1. Mg$_{6}$Sc$_{2}$Y (space group P6/mmm, #191), (0001) face, top layer half a layer of YSc$_{2}$, then 6 Mg: DFT (r2SCAN) surface energy 1.1 J/m²
2. Nb3In (space group Pm-3n), (110) surface, ending in half a plane of Nb over Nb and Nb: DFT (r2SCAN) work function 3.7 eV